Computed values

We ran r²SCAN on HSE06 geometries on substitutional Cl (ClC) in cubic diamond (C) (charge 0, spin 3/2, about C2v symmetry, nucleus: Cl with 4 C at 1.72 to 2.05 Å, part of the defect, 2.05 Å from the atom with the most spin) (remark: the ground state is unsure) and found that its eQV_zz/h for ³⁵Cl is -55.3 MHz and its ∫(ρ↑ − ρ↓) dV over the atom's Voronoi cell is 0.555 electrons. When Cl on C's site in 4H-SiC [P63mc] (4H polytype, charge +2, spin 1/2, on the hexagonal site of C, about Cs symmetry, nucleus: Cl with 4 Si at 2.26 to 2.50 Å, part of the defect, 2.5 Å from the atom with the most spin) is calculated with DFT-HSE06, the eQV_zz/h for ³⁵Cl is 13.4 MHz, the quadrupolar asymmetry parameter ηQ is 0.11, the ∫(ρ↑ − ρ↓) dV over the atom's Voronoi cell is 0.020 electrons, the s-orbital spin population in the atom's PAW sphere is 0.007 electrons, the p-orbital spin population in the atom's PAW sphere is 0.005 electrons and the Nd↑ − Nd↓ in the atom's PAW sphere is 0.002 electrons. When Cl on O's site next to a vacancy of Al in α-Al2O3 [R-3c] (charge -1, spin 1/2, about C1 symmetry, nucleus: Cl with 3 Al at 2.18 to 2.37 Å, part of the defect, 2.63 Å from the atom with the most spin) is calculated with DFT-HSE06, the eQV_zz/h for ³⁵Cl is 14.9 MHz, the quadrupolar asymmetry parameter ηQ is 0.36, the ∫(ρ↑ − ρ↓) dV over the atom's Voronoi cell is 0.060 electrons, the s-orbital spin population in the atom's PAW sphere is 0.005 electrons, the p-orbital spin population in the atom's PAW sphere is 0.050 electrons and the Nd↑ − Nd↓ in the atom's PAW sphere is 0.001 electrons.